Q: What does scalar-relativistic r2SCAN give for an isolated pair of neutral Na and I atoms (lowest electronic state found, spin-unrestricted)?
A: The expectation value of the S² operator with the atoms 1.8 Å apart is 0.00, the expectation value of the S² operator with the atoms 2 Å apart is 0.00 and the expectation value of the S² operator with the atoms 2.2 Å apart is 0.00.

Q: What does BEEF-vdW on rev-vdW-DF2 geometries give for an ordered monolayer of the thiol C6H6S (R-SH → RS* + ½ H2, R = phenyl) on pristine Ag(111) (coverage 3.47 molecules nm⁻², 1 per surface cell) (remark: not checked against measurements)?
A: The Φ_bare is 4.68 eV.

Task: estimate the r2SCAN+rVV10 result for the etch step (*O)3Si(CH3) + HCl(g) → (*O)3SiCl + CH4(g) (HCl replacing CH3) on a-SiO2 with Si-CH3 species at an areal density of 4.1 nm⁻² (at the silicon atom originally bound to oxygen at 1.62, 1.64 and 1.67 Å and to carbon at 1.85 Å, with the 1.85 Å bond being cleaved, 1.45 nm² slab model) (remark: one patch of a glass that a learned potential made; one site of one small amorphous model).
Answer: calculated HOMO–LUMO gap of the thin slab before the step, including surface states 6.14 eV and calculated E_gap (thin slab, incl. surface states, TS) 5.25 eV

Q: What does r2SCAN+rVV10//rev-vdW-DF2 give for CH3O on Si-terminated t-MoSi2(112) (supercell area of 1.24 nm²) (remark: not checked against measurements; the surface itself rearranges)?
A: The E_f/adsorbate (mean) at 6.5 per nm², gas references CH4, H2O and H2 is -0.09 eV, the E_f/adsorbate (mean) at 7.3 per nm², gas references CH4, H2O and H2 is -0.04 eV and the E_f/adsorbate (mean) at 9.7 per nm², gas references CH4, H2O and H2 is 0.19 eV.

Q: What does optB88-vdW//rev-vdW-DF2 give for CH3N(C)CH2 adsorbed on the Mo (110) facet (remark: the same calculation in rev-vdW-DF2 missed its lab check)?
A: The E_form (ref. CH4(g), NH3(g), H2(g)) is 2.33 eV.

Q: What does LAK ΔSCF on r2SCAN geometries give for an O atom (of a hydroxyl; neighbours In at 2.26 Å (which has 5 O), In at 2.27 Å (6 O), In at 2.31 Å (4 O); H at 0.997 Å; 1.0 Å from the defect) at an O vacancy holding two H (charge +2; as one H on metal and a hydroxyl; the missing O was bonded to 3 In; nearest metals In at 2.0 Å, In at 2.2 Å, In at 2.2 Å, Ga at 3.0 Å and Zn at 3.1 Å) in amorphous oxide with a metal composition of In:Ga:Zn = 4:2:3 (remark: a learned potential made the glass; without the cell's charged background, about 0.2 eV higher per unit of positive charge)?
A: The oxygen 1s core-level binding energy minus its mean value in the film without defects is 1.52 eV.

Task: estimate the r2SCAN + dilute-defect thermodynamics result for Al_Cu in CuAl [C2/m] (Cu site, Wyckoff position 4i, nearest neighbor Al at 2.49 Å, β = 125°) (remark: not checked against measurements).
Answer: E_f,eff (low T, stoichiometric composition) 0.55 eV

Q: What does r2SCAN+rVV10 give for one Kr atom in amorphous HfO2 (at one cell's lowest site, centred 0.35 Å from the nearest atom of the undisturbed glass, closest contact Kr to O 2.79 Å, at rest) (remark: a learned potential made the glass; bonds of the glass change)?
A: The guest harm. vib. freq. (highest, glass fixed) is 180 cm-1, the rigid-host harmonic frequency ω of guest mode 2 (in descending order of frequency) is 120 cm-1 and the 3rd highest guest harmonic frequency in the frozen-host approximation is 90 cm-1.

Task: estimate the harmonic transition-state theory on rev-vdW-DF2 result for the cleavage of one Cl atom from adsorbed SiCl3 to form SiCl2* and Cl* on the Sc/Si termination of ScSi(010) (axes chosen so that c < a < b) (remark: this method missed its lab check on barriers; the program warned about an electronic state; the saddle has no imaginary mode on a rigid slab; the barrier may be too low, as DFT didn't follow the whole path).
Answer: log₁₀ of the forward rate constant kf (s⁻¹) at 200 °C 12.3, log₁₀ of the forward rate constant kf (s⁻¹) at 300 °C 12.3, log₁₀ of the forward rate constant kf (s⁻¹) at 400 °C 12.3 and log10(k_rev/s⁻¹) at 300 °C, per site at unit coverages 1.2

Q: What does HSE06 on r2SCAN geometries give for an O atom (neighbours Ga at 1.90 Å (which has 5 O), Zn at 1.98 Å (3 O), In at 2.19 Å (4 O), In at 2.42 Å (4 O); 2.84 Å from the defect) at an O vacancy (charge +1; the missing O was bonded to 2 In, 1 Ga and 1 Zn; nearest metals Zn at 2.2 Å, In at 2.2 Å, In at 2.4 Å, Ga at 2.8 Å and Zn at 3.2 Å) in amorphous InGaZnO4 (remark: a learned potential made the glass; it may ionize in a larger cell; this form is never the stable one in HSE06)?
A: The s-orbital spin population in the atom's PAW sphere is 0.013 electrons and the l = 1 projected spin population in the atom's PAW augmentation sphere is 0.055 electrons.

Task: estimate the r2SCAN+rVV10 result for the coincidence interface of C54 TiSi2(001) with Si-terminated 3C-SiC(111) (matched at 3:7 surface cells, rotated by 10.7°, SiC strained by 1.6% and 1%, with a the shortest axis and c the longest) (remark: not checked against measurements; an idealized interface).
Answer: work of separation for cohesive failure in the TiSi2, leaving its interfacial layer bonded to the other side 3.30 J m-2

Q: What does PBEsol ΔSCF on r2SCAN+rVV10 geometries give for an O atom (in Cl2MoO2; bonded to Mo) of reacted MoO2Cl2 (turned into Cl3MoO2 (with Cl from the slab, on Si)) on Si(100)-(2×1) with two Cl atoms per dimer, one at each end (θ = 0.85 nm⁻²) (remark: its lab check passed, but had no case like this; other products may be lower; less sure, as electrons probably drifted into a level that the hole pulls down)?
A: The binding energy Eb of the oxygen 1s level with respect to the vacuum level of the surface without adsorbates (calibrated to one measured line) is 536.74 eV.

Task: estimate the DFT-r2SCAN result for interstitial F in amorphous In-Zn oxide (In:Zn = 2:1) (charge -1, as a fluoride ion, with F bonded to Zn at 2.05 Å, In at 2.25 Å, Zn at 2.34 Å) (remark: a learned potential made the glass).
Answer: highest defect-mode frequency in the harmonic, fixed-host approximation 339 cm-1 and Bader effective charge of that F -0.80 e

Task: estimate the DD-PBE0 result for O-site vacancy in amorphous quaternary In–Ga–Zn–O, In:Ga:Zn = 1:4:1 (average over sites, Fermi energy at the conduction band bottom, with respect to ½O2) (remark: a learned potential made the glass; not checked against measurements; some of its traps are shallow in r2SCAN, and may ionise in a larger cell).
Answer: formation energy in charge state 0 3.80 eV

Q: What does DFT-r2SCAN give for interstitial O at the coincidence interface of C54 TiSi2(001) with Ru(0001) (most stable site, one solute atom per 0.79 nm², matched at 1:3 surface cells, rotated by 29.9°, Ru strained by 2% and 1.4%, with a the shortest axis and c the longest) (remark: an idealized interface, with no sites tried inside the Ru)?
A: The nearest Si neighbour distance from the O solute is 1.78 Å, the nearest Ti neighbour distance from the O solute is 1.94 Å, the Bader charge of the oxygen solute is -1.69 e and the oxygen solute atomic volume from Voronoi analysis is 9.2 Å3.

Task: estimate the rev-vdW-DF2 result for CHC adsorbed on the Ir (211) facet.
Answer: net QTAIM charge on the adsorbate -0.51 e, work function change upon adsorption at one adsorbate per 1.09 nm² -0.19 eV and ω_max of the adsorbate (harmonic) 2990 cm-1

Task: estimate the HSE06 on r2SCAN geometries result for an O atom (bonded to 1 In, 1 Ga and 2 Zn; 3.86 Å from the defect) at an O vacancy holding two H (charge +2; as one H on metal and a hydroxyl; the missing O was bonded to 1 In and 3 Zn; nearest metals Zn at 2.0 Å, Zn at 2.0 Å, In at 2.1 Å, Zn at 2.4 Å and Zn at 3.6 Å) in amorphous oxide with a metal composition of In:Ga:Zn = 1:1:2 (remark: such values missed their lab check; a learned potential made the glass).
Answer: C_Q (e²qQ/h) of ¹⁷O -2.83 MHz

Q: What does DFT-HSE06 give for Va_Si in β-Si3N4 (charge 0, spin 1, about Cs symmetry, nucleus: N with 3 Si at 1.73 to 1.74 Å, 2.73 Å from the atom with the most spin, mean of 2 alike)?
A: The nitrogen-14 hyperfine interaction tensor eigenvalue closest to zero is 0.62 MHz, the ¹⁴N principal hyperfine coupling constant (middle by magnitude) is 0.68 MHz, the A(¹⁴N) principal value (largest in magnitude) is 3.86 MHz and the core polarisation term of the ¹⁴N isotropic HFCC is -0.99 MHz.

Task: estimate the r2SCAN+rVV10 result for an inhibitor layer of ethanethiol (bound by EtSH → C2H5S* + ½ H2) on pristine TiN(100) (1.78 nm² supercell, coverage of 0.6 molecules/nm²).
Answer: vdW surface coverage fraction 0.13, diameter of the largest gap in the layer 12.5 Å and mean z_top of the molecules above the surface 4.1 Å

Task: estimate the PBE0-D3(BJ)//ωB97X-D3(BJ) result for the gas-phase dissociative ionization e⁻ + ReO2(NMe2) → ReO(NMe2) + O⁺ + 2 e⁻ (remark: not checked against measurements).
Answer: thermochemical threshold at 0 K 20.97 eV

Task: estimate the HSE06 on r2SCAN geometries result for shear displacement of 1/3[-12-10] across the (10-10) slip plane in SiC [P63mc] (short-spacing cut, adjacent atomic layers separated by 0.89 Å) (remark: not checked against measurements).
Answer: γ_usf, relaxed parallel as well as perpendicular to the slip plane 4124 mJ/m²

Q: What does ωB97M-V/SMD//B3LYP-D4 with no outer waters give for the aqueous conversion of [TaF(OH)4(H2O)] (octahedral, singlet) to [TaOF(OH)2(H2O)2] (octahedral, singlet) (reaction balanced with liquid water) (remark: not checked against measurements)?
A: The Gibbs energy change under standard-state conditions at 25 °C is 6.8 kJ/mol.

Q: What does r2SCAN+rVV10 give for the reaction Si-CH3 + HF → Si-F + CH4 of one molecule with one Si-CH3 bond in Si36N22C28H54 model of a-SiCN:H at 39 at% H (molecule alongside one representative 1.86 Å linkage but not yet reacted, for attack on Si (linked to 3 N, 1 C) with C leaving (linked to 3 H, 1 Si, at 109°/112°/113° to the bond)) (remark: the glass is a bond-switching model)?
A: The Bader charge on Si at the site of attack is 3.03 e, the partial charge (Bader) on the leaving C is -0.72 e, the net Bader charge on the reacting molecule's F is -0.80 e and the AIM charge on the hydrogen atom being transferred is 0.71 e.

Q: What does r2SCAN + T-matrix and Boltzmann transport give for Mg_In in zinc-blende InAs [F-43m] (defect charge -1, concentration 1e20 cm⁻³, carrier-phonon scattering not included) (remark: this method missed its lab check on dopants that give free carriers; the defect's scattering is probably a little low; the change in the bonds probably reaches beyond the atoms calculated; the host's gap nearly or wholly closes in this functional)?
A: The κL at 200 K is 25.7 W/m-K, the κL at 400 K is 13.2 W/m-K and the κL at 600 K is 8.48 W/m-K.

Q: What does DFT-r2SCAN give for a Zn atom (neighbours O at 1.94, 1.96, 1.96 and 2.03 Å; nearest metal Zn at 2.64 Å; 3.41 Å from the defect) at an O vacancy (charge +1; the missing O was bonded to 1 Ga and 2 Zn; nearest metals Ga at 1.7 Å, Zn at 1.9 Å, Zn at 2.8 Å, Ga at 3.3 Å and Zn at 3.4 Å) in amorphous In-Ga-Zn oxide (In:Ga:Zn = 1:1:4) (remark: a learned potential made the glass; this form is never the stable one in HSE06)?
A: The s-orbital spin population in the atom's PAW sphere is -0.002 electrons, the l = 1 projected spin population in the atom's PAW augmentation sphere is -0.002 electrons and the d contribution to the atomic spin moment inside the PAW sphere is 0.001 electrons.

Task: estimate the LAK + Boltzmann transport with a constant mean free path result for HfSb [P213] (r2SCAN structure) (remark: not checked against measurements).
Answer: transverse orbital magnetoresistance Δρ/ρ at Bλ = 100 T nm (averaged over three axes) 0.80 %, transverse orbital magnetoresistance Δρ/ρ at Bλ = 1000 T nm (averaged over three axes) 26 %, longitudinal orbital MR (three-axis average, field × mean free path = 100 T nm) 0.21 % and longitudinal orbital MR (three-axis average, field × mean free path = 1000 T nm) 5.1 %

Q: What does DFT-PBEsol give for wurtzite AlN with B on 8.33% of the cation sites ((0001) film at 0% biaxial strain, one quasi-random Al44B4N48 cell) (remark: not checked against measurements)?
A: The a-axis length is 3.069 Å and the lattice constant c is 4.914 Å.

Q: What does PBEsol on rescaled r2SCAN geometries give for a free-standing 0.41 nm thick (111) film of Cu [Fm-3m] (2 atomic layers, 300 K, current along [1-21]) (remark: not checked against measurements)?
A: The ballistic electrical conductance per unit width with a rigid -0.2 eV shift of the Fermi level is 5.78 G₀/nm, the ballistic electrical conductance per unit width with a rigid -0.1 eV shift of the Fermi level is 6.37 G₀/nm, the ballistic electrical conductance per unit width with a rigid +0.1 eV shift of the Fermi level is 6.74 G₀/nm and the ballistic electrical conductance per unit width with a rigid +0.2 eV shift of the Fermi level is 6.97 G₀/nm.

Task: estimate the r2SCAN+rVV10 result for the reaction H* + H* → H2(g) (recombinative desorption) with one atom from each of two neighbouring top atoms that aren't dimerised (GeH-H and GeH-H) on hydrogen-covered germanium (001) 2×1 surface (2.56 nm² supercell).
Answer: TS distance between the two H atoms that become bonded 0.76 Å, transition-state interatomic distance of the Ge–H bond broken in the reaction, smaller of two values 2.59 Å, TS bond length of the longer of the two Ge–H bonds that are cleaved 2.59 Å and lower bound on the imaginary frequency of the transition state 321 cm-1

Q: What does DFT-PBEsol give for rutile TiO2 with 1 Sr for Ti and 2 F for O in 16 formula units (lowest arrangement found, stress-free, space group P1, the ideal rutile cell's axes a ≤ b, single domain at 0 K and fixed strain) (remark: the same calculation in r2SCAN+rVV10 missed its lab check; the rutile cell can't hold a distortion that may lower it; the field probably drives it into or near another form; the cell is polar, so this may be a frozen ferroelectric's response; undoped rutile TiO2 comes out much too soft)?
A: The secant permittivity along c between ±1 MV/cm is 317, the field-induced polarisation along c at 1 MV/cm, stiffer sense is 20.45 μC/cm², the stored energy density U for a 1 MV/cm field in the less polarizable sense of the c axis is 9.61 J/cm³, the field-induced polarization at 1 MV/cm along c (softer field polarity) is 35.44 μC/cm² and the dielectric energy storage density at 1 MV/cm along the more polarizable of the +c and −c directions is 18.85 J/cm³.

Task: estimate the HSE06 on r2SCAN geometries result for an In atom (bonded to 6 O; 3.84 Å from the defect) at an O vacancy holding one H (charge -1; as H on metal; the missing O was bonded to 2 In and 1 Ga; nearest metals In at 1.7 Å, In at 1.8 Å, In at 2.1 Å, In at 3.0 Å and In at 3.6 Å) in amorphous oxide with a metal composition of In:Ga:Zn = 4:1:1 (remark: such values missed their lab check, which had only other elements; a learned potential made the glass; it may ionize in a larger cell; metals trap two of the electrons, and in HSE06 such forms are almost never as stable as charge +1).
Answer: ¹¹⁵In quadrupole coupling C_Q (eQV_zz/h) -187 MHz

Q: What does vdW-DF2 give for C2H6 over W(110) half covered by a (2×1) O adlayer in threefold hollows (not dissociated, surface concentration 0.88E14 cm-2) (remark: not checked against measurements)?
A: The binding energy to the surface (negative if bound) is -0.24 eV.